DFT results

[transition-state theory on rev-vdW-DF2//r2SCAN+rVV10] clean TiN(100) surface, reaction CCTBA → Co2(CO)5(C6H10)* + CO* (CCTBA = dicobalt hexacarbonyl tert-butylacetylene) at a full inhibitor layer of butanethiol (bound by BuSH → C4H9S* + ½ H2; 5.6 per nm²), less one molecule per cell,, at a gas pressure of 10 Pa, in a 1.78 nm² simulation cell (remark: not checked against measurements; from a constrained structure, not a true saddle; its electronic state is in doubt; the final products' energy is unknown; the reference layer relaxed to a lower form; with estimated vibrations): base-10 logarithm of the per-site net rate in s⁻¹ at 150 °C, assuming no competing reactions = -59.5, base-10 logarithm of the per-site net rate in s⁻¹ at 250 °C, assuming no competing reactions = -48.6, base-10 logarithm of the per-site net rate in s⁻¹ at 350 °C, assuming no competing reactions = -41.1
[transition-state theory on r2SCAN+rVV10] Si(100)-(2×1), with one NH2 and one H on each dimer, and every NH2 on the same side of the row, MoCl5 adsorbed, 1.18 nm² cell (remark: not checked against measurements; includes a rearrangement of the surface; the adsorbed molecule has a nearly broken bond): Arrhenius activation energy E_a,des for desorption of the intact molecule, T = 250 °C = 2.11 eV, log10 of the pre-exponential factor for molecular desorption in s⁻¹ at 250 °C = 17.8, lg(k_des/s⁻¹), molecular desorption, T = 150 °C = -7.3, lg(k_des/s⁻¹), molecular desorption, T = 250 °C = -2.5, lg(k_des/s⁻¹), molecular desorption, T = 350 °C = 0.7, lg(k_des/s⁻¹), molecular desorption, T = 450 °C = 3.1
[transition-state theory on optB88-vdW//r2SCAN+rVV10] amorphous Al2O3 with 7.2 OH per nm², carrying the product of O-H* + MoO2Br2 → O-MoO2Br* + HBr, H2 adsorbed, 1.11 nm² cell, gas at 10 Pa (remark: not checked against measurements; one patch of a glass that a learned potential made; the slab has a lower form): log10 θ_eq of the intact molecule at 250 °C, neglecting reactions = -7.6
[r2SCAN+rVV10] bare W(110) surface, reaction [C6H5N]H* + HfCp(OMe)3 → [C6H5N]Hf(C5H5)(OMe)2* + MeOH (HfCp(OMe)3 = (cyclopentadienyl)trimethoxohafnium) at a full inhibitor layer of aniline (bound by aniline → C6H6N* + ½ H2; 2.7 per nm²), 1.48 nm² periodic slab model: QTAIM charge of the reacting N atom at the transition state = -1.36 e, QTAIM charge of the reacting H atom at the transition state = 0.58 e, QTAIM charge of the reacting Hf atom at the transition state = 2.52 e, QTAIM charge of the reacting O atom at the transition state = -1.23 e
[r2SCAN+rVV10] hydroxylated rutile SnO₂(110) surface, terminal OH density 4.7 nm⁻² and bridging OH density 4.7 nm⁻², reaction O-H* + HfCl4 → O-HfCl3* + HCl, 1.29 nm² periodic slab model (remark: sensitive to the slab's thickness): d(Hf–O) of the new bond in the product = 1.89 angstrom
[optB88-vdW//r2SCAN+rVV10] model native oxide of W: a-WO₃, 4.1 OH nm⁻², reaction C5H13O2Si* + H* → C3H8 + C2H6O2Si* at a full inhibitor layer of trimethoxy(propyl)silane (bound by Si(nPr)(OMe)3 + H* → SiC5H13O2* + CH4O; 2.0 per nm²), 1.46 nm² periodic slab model (remark: r2SCAN+rVV10 missed its lab check on layers' densities and losses; a structure isn't fully relaxed; one patch of a glass that a learned potential made): energy change of reaction, with the gaseous product released from the surface = 1.87 eV, byproduct desorption energy, E_des = 0.31 eV
[transition-state theory on r2SCAN+rVV10] β-Si3N4(0001) with 6.0 OH and 6.0 NH per nm², carrying the product of O-H* + Ru(cymene)(chd) → O-Ru(cymene)(chd·H)*, reaction Ru(cymene)(chd·H)* + H2 → RuH(cymene)(chd·H)* + H* (with that H on an atom that held the fragment), 1.50 nm² cell, gas at 10 Pa (remark: not checked against measurements; a by-product's leaving isn't counted; a lower path may exist; a product has no bond to the surface, and might desorb; other bonds change too; the product can fall back, so it assumes a further step that takes 1 s; the slab has a lower form; with estimated vibrations): base-10 logarithm of the per-site net rate in s⁻¹ at 150 °C, assuming no competing reactions = -8.5, base-10 logarithm of the per-site net rate in s⁻¹ at 250 °C, assuming no competing reactions = -6.0, base-10 logarithm of the per-site net rate in s⁻¹ at 350 °C, assuming no competing reactions = -5.7, base-10 logarithm of the per-site net rate in s⁻¹ at 450 °C, assuming no competing reactions = -6.1
[r2SCAN+rVV10] bare Ru(0001) surface, reaction HfCp(NMe2)3 → Hf(C5H5)(NMe2)2* + NMe2* (HfCp(NMe2)3 = (cyclopentadienyl)tris(dimethylamido)hafnium) at a full inhibitor layer of (dimethylamino)dimethyl(octyl)silane (bound by SiMe2(nOct)(NMe2) → SiC12H28N* + ½ H2; 1.9 per nm²), less one molecule per cell,, 1.57 nm² periodic slab model (remark: the inhibitors move aside, over an unknown barrier; the reference layer relaxed to a lower form): QTAIM charge of the reacting Ru atom at the transition state = 0.17 e, QTAIM charge of the reacting Hf atom at the transition state = 2.26 e, QTAIM charge of the reacting N atom at the transition state = -1.12 e
[rev-vdW-DF2//r2SCAN+rVV10] bare Mo(110) surface, MoCl5 adsorbed on a full inhibitor layer of octylphosphonic acid (bound by OctPO3H2 → PC8H18O3* + ½ H2; 5.9 per nm²), 1.54 nm² periodic slab model (remark: not checked against measurements; the adsorbed precursor is ionized, so this holds only at about one per cell): molecular ΔE_ads (negative for binding) = -1.05 eV
[transition-state theory on r2SCAN+rVV10] OH-terminated a-MoO₃ (4.1 OH/nm²) as a model for molybdenum native oxide, reaction C4H10O3P* + H2 → BuPO3H2 + H* at a full inhibitor layer of butylphosphonic acid (bound by BuPO3H2 + OH* → PC4H10O3* + H2O; 3.4 per nm²), at a gas pressure of 10 Pa, in a 1.46 nm² simulation cell (remark: this method missed its lab check on layers' densities and losses; an upper limit; from a constrained structure, not a true saddle; one patch of a glass that a learned potential made; the reference surface relaxed to a lower form; with estimated vibrations): E_a(from adsorbed state, 250 °C) in the Arrhenius rate law = 1.41 eV, log10 of the frequency factor for reaction of the adsorbed molecule in s⁻¹ at 250 °C = 11.6, log10 k_fwd (k_fwd in s⁻¹, adsorbed reactant) at 250 °C = -1.9, log10 of the reaction probability at 250 °C = -15.2
[rev-vdW-DF2//r2SCAN+rVV10] OH-terminated amorphous HfO₂ (6.7 OH nm⁻²), reaction [C6H6N]* + HfCp(OMe)3 → OMe* + [C6H6N]Hf(C5H5)(OMe)2 (HfCp(OMe)3 = (cyclopentadienyl)trimethoxohafnium) at a full inhibitor layer of aniline (bound by aniline + OH* → C6H6N* + H2O; 4.2 per nm²), 1.19 nm² periodic slab model (remark: not checked against measurements; one patch of a glass that a learned potential made): transition-state energy referenced to the reactants at infinite separation = 1.19 eV, E_a from the adsorbed state = 1.78 eV, reaction energy with the products still adsorbed, referenced to the separated reactants = -0.71 eV, overall reaction energy, separated reactants to separated products = -0.06 eV
[RPBE//r2SCAN+rVV10] bare TaN(100) (cubic, distorted), reaction C2H3O2* + H2 → AcOH + H* at a full inhibitor layer of acetic acid (bound by AcOH → C2H3O2* + ½ H2; 5.2 per nm²), 1.54 nm² periodic slab model (remark: r2SCAN+rVV10 missed its lab check on layers' densities and losses; a structure isn't fully relaxed; the ideal slab's distortion is peculiar to this cell; the top comes before the co-reactant splits): E_a from the adsorbed state = 1.15 eV, transition-state energy referenced to the reactants at infinite separation = 1.35 eV
[transition-state theory on optB88-vdW//r2SCAN+rVV10] methylated amorphous SiO₂ with 2.8 Si-CH₃/nm² and 1.4 OH/nm² (model of SiOCH), reaction [C7H18NO2Si]* + Ru(tmm)(CO)3 → [C7H18NO2Si]Ru(tmm)(CO)2* + CO (Ru(tmm)(CO)3 = tricarbonyl(trimethylenemethane)ruthenium) at a full inhibitor layer of (3-aminopropyl)triethoxysilane (bound by APTES + H* → SiC7H18NO2* + C2H6O; 0.7 per nm²), at a gas pressure of 10 Pa, in a 1.45 nm² simulation cell (remark: not checked against measurements; one patch of a glass that a learned potential made; the slab may have a lower form; with estimated vibrations): Arrhenius activation energy for product desorption into the gas phase at 250 °C = 0.22 eV, log10 of the rate coefficient for desorption of the gaseous product in s⁻¹ at 250 °C = 11.8
[transition-state theory on rev-vdW-DF2//r2SCAN+rVV10] bare Rh(111) surface, reaction MoCl5 → MoCl4* + Cl* at a full inhibitor layer of butanethiol (bound by BuSH → C4H9S* + ½ H2; 7.0 per nm²), at a gas pressure of 10 Pa, in a 0.99 nm² simulation cell (remark: not checked against measurements; a structure isn't fully relaxed; a surface atom is drawn up, over an unknown barrier; from a constrained structure, not a true saddle; its electronic state is in doubt; r2SCAN+rVV10's magnetism here may be an artefact; the adsorbed precursor is ionized, so this holds only at about one per cell; with estimated vibrations): log10 k_fwd (k_fwd in s⁻¹, adsorbed reactant) at 400 °C = -25.0
[rev-vdW-DF2//r2SCAN+rVV10] bare Pt(111) surface, reaction Ru(tmm)(CO)3 → Ru(tmm)(CO)2* + CO* (Ru(tmm)(CO)3 = tricarbonyl(trimethylenemethane)ruthenium) at a full inhibitor layer of butylphosphonic acid (bound by BuPO3H2 → PC4H10O3* + ½ H2; 4.8 per nm²), less one molecule per cell,, 1.67 nm² periodic slab model (remark: not checked against measurements; the reference layer relaxed to a lower form; the top may be a constrained point on the way into the layer): transition-state energy referenced to the reactants at infinite separation = 1.60 eV, ΔE‡ shift of the TS level by the inhibitor (inhibited − uninhibited, best site on each) = 4.60 eV
[transition-state theory on r2SCAN+rVV10] bare C54-TiSi2(001), reaction Hf(MeCp)2Me2 → C14H19Hf* + H* (by C-H scission; Hf(MeCp)2Me2 = dimethylbis(methylcyclopentadienyl)hafnium), 1.57 nm² cell, gas at 10 Pa (remark: this method missed its lab check on sticking probabilities; includes a rearrangement of the surface; the slab has a lower form): E_a(from adsorbed state, 250 °C) in the Arrhenius rate law = 0.77 eV, log10 of the frequency factor for reaction of the adsorbed molecule in s⁻¹ at 250 °C = 11.6, log10 k_fwd (k_fwd in s⁻¹, adsorbed reactant) at 250 °C = 4.2
[optB88-vdW//r2SCAN+rVV10] non-crystalline TiO₂ (OH coverage 4.1 nm⁻²) carrying the adduct of O-H* + Mo(cht)(CO)₃ → O-Mo(CO)₃(cht·H)*, reaction Mo(CO)3(cht·H)* + H2 → Mo(CO)2(cht·H)(H2)* + CO, 1.46 nm² periodic slab model (remark: not checked against measurements; a lower path may exist; one patch of a glass that a learned potential made; the ligand could probably leave far faster unaided): E_a from the adsorbed state = 0.92 eV, transition-state energy referenced to the reactants at infinite separation = 0.80 eV
[transition-state theory on optB88-vdW//r2SCAN+rVV10 (no better than guessing on published processes)] disordered RuO2 layer on Ru(0001), with 3.8 OH per nm² (a model of ruthenium's native oxide) versus amorphous SiO2 with 4.1 OH per nm², initial uptake of dichlorobis(cyclopentadienyl)hafnium with no inhibitor, precursor at 10 Pa (remark: r2SCAN+rVV10 missed its lab check on sticking probabilities; first steps on ideal surfaces, not a film's selectivity; one patch of a glass that a learned potential made; the reference surface relaxed to a lower form; the slab has a lower form; this approach missed its lab check on selectivity; uptake on SiO2 may be too low): lg of the uptake rate on surface-oxidised Ru relative to that on SiO₂, at 250 °C = 2.2, lg of the uptake rate on surface-oxidised Ru relative to that on SiO₂, at 350 °C = 2.9
[transition-state theory on optB88-vdW//r2SCAN+rVV10] bare Cu(111), reaction [C8H17S]* + Ru(tmm)(CO)3 → [C8H17S]Ru(tmm)(CO)2* + CO (Ru(tmm)(CO)3 = tricarbonyl(trimethylenemethane)ruthenium) at a full inhibitor layer of 1-octanethiol (bound by OctSH → C8H17S* + ½ H2; 6.1 per nm²), 1.48 nm² cell, gas at 10 Pa (remark: not checked against measurements; from a constrained structure, not a true saddle; the final products' energy is unknown; with estimated vibrations): base-10 logarithm of the per-site net rate in s⁻¹ at 150 °C, assuming no competing reactions = -108.6, base-10 logarithm of the per-site net rate in s⁻¹ at 250 °C, assuming no competing reactions = -88.1, base-10 logarithm of the per-site net rate in s⁻¹ at 350 °C, assuming no competing reactions = -74.1
[optB88-vdW//r2SCAN+rVV10] hydroxylated wurtzite ZnO(0001) (5.6 bridging OH/nm²), reaction [C4H9S]* + HfCl4 → Cl* + [C4H9S]HfCl3* at a full inhibitor layer of butanethiol (bound by BuSH + OH* → C4H9S* + H2O; 5.5 per nm²), 1.44 nm² periodic slab model (remark: not checked against measurements; in the adsorbed product the ligand only bridges to the surface; other bonds change too; the polar slab has an unscreened field): reaction energy with the products still adsorbed, referenced to the separated reactants = 0.80 eV
[HSE06-D3(BJ)//r2SCAN+rVV10] Si0.5Ge0.5(100), with OH on each dimer's Si and H on its Ge, on alternate sides of the row, MoO2Cl2 adsorbed on a full inhibitor layer of (dimethylamino)trimethylsilane (bound by SiMe3(NMe2) + H* → SiC3H9* + C2H7N; 3.3 per nm²), less one molecule per cell,, 1.22 nm² cell (remark: not checked against measurements; one random arrangement of the alloy): molecular ΔE_ads (negative for binding) = -0.95 eV
[HSE06-D3(BJ)//r2SCAN+rVV10] wurtzite CoO(0001) with 5.7 bridging OH per nm² (a model of cobalt's native oxide), reaction O-[C6H11]* + MoCl5 → O-MoCl4* + [C6H11]Cl* at a full inhibitor layer of 3-hexyne (bound by hexyne + H* → C6H11*; 2.8 per nm²), 1.40 nm² cell (remark: not checked against measurements; a higher saddle may lie on the way; an unconfirmed saddle; its electronic state is in doubt; other bonds change too; the adsorbed precursor is ionized, so this holds only at about one per cell): E_a from the adsorbed state = 2.25 eV
[transition-state theory on HSE06-D3(BJ)//r2SCAN+rVV10] amorphous Ta2O5 with 4.7 OH per nm², carrying the product of O-H* + MoOF4 → O-MoOF3* + HF, reaction MoOF3* + H2 → MoHF3(OH)*, 1.27 nm² cell, gas at 10 Pa (remark: not checked against measurements; one patch of a glass that a learned potential made; the precursor's own reaction is doubtful; the slab has a lower form; with estimated vibrations): log10 k_fwd (k_fwd in s⁻¹, adsorbed reactant) at 250 °C = -12.5
[transition-state theory on rev-vdW-DF2//r2SCAN+rVV10] OH-terminated amorphous InGaZnO₄ (6.9 OH nm⁻²), reaction [C6H6N]* + Ru(tmm)(CO)3 → [C6H6N]Ru(tmm)(CO)2* + CO (Ru(tmm)(CO)3 = tricarbonyl(trimethylenemethane)ruthenium) at a full inhibitor layer of aniline (bound by aniline + OH* → C6H6N* + H2O; 4.3 per nm²), at a gas pressure of 10 Pa, in a 1.16 nm² simulation cell (remark: not checked against measurements; from a constrained structure, not a true saddle; one patch of a glass that a learned potential made; the final products' energy is unknown; the slab has a lower form; with estimated vibrations): base-10 logarithm of the per-site net rate in s⁻¹ at 150 °C, assuming no competing reactions = -43.6, base-10 logarithm of the per-site net rate in s⁻¹ at 250 °C, assuming no competing reactions = -35.4, base-10 logarithm of the per-site net rate in s⁻¹ at 350 °C, assuming no competing reactions = -29.8